| compound | symmetry | case | functional | remark | result |
|---|---|---|---|---|---|
| hydroxylated wurtzite ZnO(10-10), with 3.0 terminal OH, 3.0 bridging OH and 3.0 H2O per nm² | - | surface O atom (bonded to H, and to Mo of the adsorbate; donating an H bond to O; 2.3 Å above the adsorbate-free surface's top heavy atom) beside reacted MoO2Cl2 (split into ClHMoO3 (with OH from the slab, with no bond to the surface) and Cl (on Zn)), coverage 0.75 per nm² | r²SCAN on r²SCAN+rVV10 geometries | other products may be lower | Bader charge of O (ground state) -1.16 e |
| bare Ga$_{2}$O$_{3}$(010) in its β phase | - | ordered monolayer of the thiol C6H6S (R-SH → RS* + H*, R = phenyl, H* on a surface anion), coverage 1.46 molecules nm⁻², 1 per surface cell | rev-vdW-DF2 | this kind of calculation missed its lab check; such tilts were far too large | tilt of the tails from the surface normal 57 degrees |
| Si$_{2}$H$_{6}$* → 2 SiH$_{3}$* on Cl-precovered Rh(211) (5.6 Cl/nm²) | - | slab cell with a surface area of 1.07 nm² | harmonic transition-state theory on RPBE//rev-vdW-DF2 | an adsorbed state may be short-lived; only a state on top of the layer, and a chemisorbed one may have been missed; it may split as it lands; the path may rise further; only an estimate, as no saddle converged; the reactant is unbound in this method, so this means little | log10 of the forward rate constant in s⁻¹ (200 °C) 6.1; log10 of the forward rate constant in s⁻¹ (300 °C) 6.9; log10 of the forward rate constant in s⁻¹ (400 °C) 7.5 |
| aluminum nitride (AlN) | - | hafnium-hydrogen pair (Hf$_{Al}$–H$_{i}$), charge -1, C1 symmetry, local vibrational mode: the highest of 3, mainly a stretch of Hf-H | DFT (r2SCAN) | - | harmonic wavenumber 1847 cm-1; harmonic wavenumber (D in place of the defect's H) 1317 cm-1 |
| gaseous PdCp2 | - | name: bis(cyclopentadienyl)palladium | ωB97M-V//ωB97X-D3(BJ) | not checked against measurements; a ground state's spin is unsure; a structure keeps a stray imaginary mode | adiabatic ionization energy 6.03 eV |
| dehydroxylated α-quartz SiO$_{2}$(0001) with siloxane bridges | - | etch step (*O)SiF3 + Cl2(g) → *OCl + SiClF3(g) (Cl2 breaking the last Si-O back bond; once the site has reacted with 3 HF), A$_{cell}$ = 1.44 nm² | HSE06-D3(BJ)//r²SCAN+rVV10 | one edge is a state of the slab's back | calculated gap of the thin slab with its surface states (before the step) 7.43 eV; highest occupied level of the slab (before the step, relative to vacuum) -9.52 eV; lowest unoccupied level of the slab (before the step, relative to vacuum) -2.09 eV; calculated gap of the thin slab with its surface states (at the transition state) 4.60 eV; calculated gap of the thin slab with its surface states (after the step, with any gaseous product gone) 5.54 eV; highest occupied level of the slab (after the step, with any gaseous product gone, relative to vacuum) -8.55 eV |
| amorphous In-Ga-Zn oxide (In:Ga:Zn = 2:3:1) | - | O atom (bonded to 2 In, 1 Ga and 1 Zn; to 1 In, 1 Ga and 1 Zn without the defect; 3.08 Å from the defect) at an O vacancy holding one H (charge +1; as H on metal; the missing O was bonded to 1 In, 1 Ga and 2 Zn; nearest metals Zn at 1.9 Å, Zn at 2.0 Å, Ga at 2.1 Å, In at 2.4 Å and In at 3.3 Å) | HSE06 on r²SCAN geometries | such values missed their lab check; a learned potential made the glass; the sign means little, as η is near 1 | quadrupole coupling C_Q of ¹⁷O 3.67 MHz |
| gaseous InEtCl2 | - | name: dichloro(ethyl)indium | G0W0@ωB97X-D3(BJ)//ωB97X-D3(BJ) | not checked against measurements | binding energy of occupied level 8 (counted from the highest, with levels of like energy grouped) 15.5 eV; binding energy of occupied level 9 (counted from the highest, with levels of like energy grouped) 16.0 eV; binding energy of occupied level 10 (counted from the highest, with levels of like energy grouped) 20.8 eV; binding energy of occupied level 11 (counted from the highest, with levels of like energy grouped) 23.6 eV; binding energy of occupied level 12 (counted from the highest, with levels of like energy grouped) 24.4 eV; binding energy of occupied level 13 (counted from the highest, with levels of like energy grouped) 25.6 eV |
| 4H-SiC | P63mc | Mg on Si's site next to Sc on Si's site, 4H polytype, charge -1, spin 1, on the hexagonal site of Si and the quasi-cubic site of Si, about C1 symmetry, nucleus: C with 3 Si at 1.85 to 1.86 Å and 1 Mg at 2.14 Å, 3.3 Å from the atom with the most spin | hybrid DFT (HSE06) | the ground state is unsure | principal ¹³C hyperfine value (smallest in size) -1.72 MHz; principal ¹³C hyperfine value (middle in size) -2.36 MHz; principal ¹³C hyperfine value (largest in size) 72.8 MHz; core-polarization part of the isotropic ¹³C hyperfine coupling -29.0 MHz |
| amorphous ternary oxide containing gallium and zinc in a mole ratio of 1 to 5 | - | O atom (bonded to 2 Ga and 1 Zn; 2.70 Å from the defect) at an O vacancy holding one H (charge +1; as H on metal; the missing O was bonded to 2 Ga and 1 Zn; nearest metals Ga at 1.9 Å, Ga at 2.0 Å, Zn at 2.6 Å, Zn at 3.0 Å and Zn at 3.4 Å) | DFT (r2SCAN) | such values missed their lab check; a learned potential made the glass | quadrupole coupling C_Q of ¹⁷O 4.97 MHz; field-gradient asymmetry η 0.72 |
| adsorbed cyclo[C(CH$_{3}$)(Si)CHCHCHCH] on Si-terminated ZrSi$_{2}$(021) (lattice setting c < a < b) | - | - | rev-vdW-DF2 | this method missed its lab check | formation energy (against CH4(g), SiH4(g) and H2(g)) 5.25 eV |
| substitutional H on one Si site 4.5 Å below the Si-terminated IrSi(011) surface | - | b < a < c, H sits off-centre in its vacancy, formation of the vacancy included | rev-vdW-DF2 | a whole plane shifted sideways, so it may depend on the slab's size | height of H above the clean surface's top atoms -4.13 Å; displacement of H from the lattice site 1.05 Å; distance from H to the nearest Ir 1.73 Å; Bader charge of H -0.07 e; largest displacement of a host atom 0.41 Å |
| germanium (Ge) | - | interstitial iron atom, at the measured lattice, charge +1, spin 3/2, about C3v symmetry, nucleus: Ge with 4 Ge at 2.44 to 2.45 Å, 4.75 Å from the atom with the most spin, mean of 3 alike | DD-PBE0 on HSE06 geometries | the isotropic part lacks core polarization | isotropic ⁷³Ge hyperfine coupling a -1.68 MHz; axial ⁷³Ge hyperfine coupling b (A∥ = a + 2b) -0.17 MHz |
| gaseous NHCl | - | name: chlorohydridonitrogen | binary-encounter-Bethe (BEB) theory on G0W0 levels//ωB97X-D3(BJ) | not checked against measurements | total electron-impact ionization cross section at 100 eV 5.41 Å²; total electron-impact ionization cross section at 200 eV 4.32 Å²; total electron-impact ionization cross section at 500 eV 2.53 Å²; total electron-impact ionization cross section at 1000 eV 1.53 Å² |
| clean Ir(111) | - | band of the Ir-F stretch of F bonded to Ir (mixed with the skeletal bend at B bonded to two F and Ir; one mode per cell) at the reacting site before the step F* + BF2* → BF3 (earlier: BF3 dissociates at its bond to F), 1.0 nm² per periodic cell | rev-vdW-DF2 | such values missed their lab check in r2SCAN+rVV10 | harmonic wavenumber 510 cm-1 |
| amorphous In-Ga-Zn-O (In:Ga:Zn = 1:3:2) | - | Ga atom (bonded to 4 O; 2.86 Å from the defect) at interstitial H (charge -1; as a hydroxyl; nearest metals Zn at 2.6 Å, Zn at 2.7 Å, Ga at 2.7 Å, In at 2.8 Å and Ga at 2.9 Å) | DFT (r2SCAN) | such values missed their lab check; a learned potential made the glass; metals trap two of the electrons, and in HSE06 such forms are almost never as stable as charge +1 | quadrupole coupling C_Q of ⁷¹Ga 9.8 MHz; field-gradient asymmetry η 0.21 |
| ScF$_{3}$(100) surface at its five-coordinated site | - | ligand transfer F* + AlCl(CH3)2 → CH3* + AlFCl(CH3), which hands CH3 to a top Sc atom (originally bonded to 5 F; already with 2 CH3 in place of as many F), 1.62 nm² slab cell | ωB97M-V//r²SCAN+rVV10 | r2SCAN+rVV10 missed its lab check on barriers; a lower path may exist | activation barrier (from the adsorbed state) 2.74 eV; transition-state energy (relative to the separated reactants) 0.28 eV |
| aqueous Si-N scission with the H$_{3}$PO$_{4}$/H$_{3}$O⁺ pair as the etchant (Si(CH$_{3}$)(OH)$_{2}$-NHSiH$_{3}$ cluster for SiCN) | - | 1 M pre-complexed etchant, +3 explicit H2O, associative route | PBE0-D3(BJ)/SMD//B3LYP-D4 | this method missed its lab check; in ωB97M-V/SMD it lies below a neighboring minimum, so is no barrier from that side | Gibbs energy of the second transition state relative to the separated reactants (Si-N breaks, 25 °C) 11.2 kJ/mol |
| cubic yttrium oxide | No. 206 | aluminum-hafnium pair (Al$_{Y}$–Hf$_{Y}$), charge 0, spin 1/2, on the Y site with 6 O at a mean 2.28 Å and the Y site with 6 O at a mean 2.28 Å, about C1 symmetry, nucleus: Y with 6 O at 2.26 to 2.35 Å, 3.8 Å from the atom with the most spin | PBEsol on HSE06 geometries | - | net spin on the atom (in its Voronoi cell) 0.111 electrons |
| isolated Pb adatom on the bare GaN(10$\bar{1}$0) surface | - | - | transition-state theory on HSE06//r²SCAN+rVV10 with r²SCAN+rVV10's prefactor | the same calculation in r2SCAN+rVV10 missed its lab check on barriers; assumes that the spin changes freely along the path | rate per path of hopping in the second easiest direction (25 °C) 1.1e-09 s⁻¹; rate per path of hopping in the second easiest direction (100 °C) 2e-05 s⁻¹; rate per path of hopping in the second easiest direction (250 °C) 1.5 s⁻¹; rate per path of hopping in the second easiest direction (400 °C) 770 s⁻¹ |
| one Sn adatom on a bare (010)-oriented NiSi surface (Pnma cell with its shortest axis along b) | - | - | transition-state theory on r²SCAN+rVV10 | this method missed its lab check on barriers; probably depends on the cell's size; the thin slab distorts; the surface is metastable, as it has a lower form | rate per path of hopping in the second easiest direction (25 °C) 0.034 s⁻¹; rate per path of hopping in the second easiest direction (100 °C) 21 s⁻¹; rate per path of hopping in the second easiest direction (250 °C) 31000 s⁻¹; rate per path of hopping in the second easiest direction (400 °C) 1.8e+06 s⁻¹ |
| reaction CuCl* + Al* → AlCl* + Cu* on Al/Cu-terminated θ-CuAl2(101) | - | - | harmonic transition-state theory on r²SCAN+rVV10//rev-vdW-DF2 | the same calculation in rev-vdW-DF2 missed its lab check on barriers | log10 of the forward rate constant in s⁻¹ (200 °C, per site at unit coverages) 5.9; log10 of the forward rate constant in s⁻¹ (300 °C, per site at unit coverages) 7.1; log10 of the forward rate constant in s⁻¹ (400 °C, per site at unit coverages) 7.9; log10 of the backward rate constant in s⁻¹ (300 °C, per site at unit coverages) 6.3 |
| H:Si(100)-2×1 with both atoms of every dimer singly terminated | - | reaction Si-H* + Ti(NMe2)4 → Si-NMe2* + TiH(NMe2)3 (ligand's swap with surface hydrogen), A$_{cell}$ = 1.18 nm² | HSE06-D3(BJ)//r²SCAN+rVV10 | not checked against measurements | adsorption energy before reaction (negative if bound) -0.77 eV; reaction energy (from the separated reactants to the separated products) 0.40 eV; reaction energy (from the separated reactants to the adsorbed products, before desorption) -0.31 eV; desorption energy of the gaseous product 0.70 eV |
| gas-phase dissociative ionization e⁻ + Fe(allyl)2 → Fe(allyl) + allyl⁺ + 2 e⁻ | - | - | CCSD(T)//ωB97X-D3(BJ) | not checked against measurements; some of this molecule's thresholds have a large triples correction; a ground state's spin is unsure | thermochemical threshold energy at 0 K 11.55 eV |